Calculated properties

Q: What does mBEEF give for Ti3Co4Cu [R-3m]?
A: The near-Fermi-level density of states (DOS, window half-width ≈ 0.4 eV) is 0.745 states/eV per atom.

Task: estimate the r2SCAN meta-GGA result for Ag substituting for Rh in Ca2Rh3As [R-3m] (1 in 12).
Answer: near-Fermi-level density of states (DOS, window half-width ≈ 0.4 eV) 0.463 states/eV per atom

Task: estimate the MN12-L result for germanium substituting for gallium (Ge(Ga)) in Ba3Zn4Ga2 [C2/m] (25% Ge doping).
Answer: near-Fermi-level density of states (DOS, window half-width ≈ 0.4 eV) 0.844 states/eV per atom

Q: What does rVV10 give for TiPt2S5Se [P3m1]?
A: The near-Fermi-level density of states (DOS, window half-width ≈ 0.4 eV) is 0.210 states/eV per atom, the Voigt–Reuss–Hill shear modulus is 29.29 GPa, the E_Hill is 72.77 GPa, the single-crystal elastic constant C11 is 157.8 GPa, the single-crystal elastic constant C12 is 47.25 GPa and the single-crystal elastic constant C13 is 24.78 GPa.

Task: estimate the r2SCAN meta-GGA result for VRhNi2 [P4/mmm].
Answer: near-Fermi-level density of states (DOS, window half-width ≈ 0.4 eV) 1.000 states/eV per atom, Voigt–Reuss–Hill shear modulus 123.5 GPa, E_Hill 318.0 GPa, single-crystal elastic constant C11 363.2 GPa, single-crystal elastic constant C12 206.9 GPa and single-crystal elastic constant C13 186.4 GPa

Task: estimate the BLYP result for AgAu8Cu6 [R-3].
Answer: near-Fermi-level density of states (DOS, window half-width ≈ 0.4 eV) 0.298 states/eV per atom

Q: What does HSE06 hybrid DFT give for a neutral Y vacancy (next to 3 Ge and 3 Se) in Y6Ge2Se3S [P-1] (36-atom cell)?
A: The near-Fermi-level density of states (DOS, window half-width ≈ 0.4 eV) is 0.196 states/eV per atom.

Q: What does DFT (PBEsol) give for Ba2AgIn3Sn4 [P-4m2]?
A: The near-Fermi-level density of states (DOS, window half-width ≈ 0.4 eV) is 0.378 states/eV per atom.

Q: What does rev-vdW-DF2 give for neutral palladium on the rhodium site (Pd(Rh)) in LaRhPdGa2 [P4/nmm] (calculated in a cell of 30 atoms)?
A: The near-Fermi-level density of states (DOS, window half-width ≈ 0.4 eV) is 0.586 states/eV per atom.

Task: estimate the GAM result for tantalum substituting for zirconium (Ta(Zr)) in Zr2TiIn [P4/mmm] (1 out of 16).
Answer: near-Fermi-level density of states (DOS, window half-width ≈ 0.4 eV) 1.182 states/eV per atom

Q: What does DFT (PBEsol) give for a neutral V-on-Ni antisite in VNiGa [I4mm] (27-atom cell)?
A: The near-Fermi-level density of states (DOS, window half-width ≈ 0.4 eV) is 0.845 states/eV per atom, the spin polarisation in the vicinity of the Fermi level is -2.18 %, the total spin magnetic moment of the cell is 1.164 μB and the highest spin moment of any atom is 0.596 μB.

Q: What does DFT-LDA give for a neutral V-on-Se antisite (site 2 of 3) in Mo3VS5Se3 [Pm] (24-atom cell)?
A: The near-Fermi-level density of states (DOS, window half-width ≈ 0.4 eV) is 0.273 states/eV per atom, the total spin magnetic moment of the cell is 0.000 μB and the highest spin moment of any atom is 0.000 μB.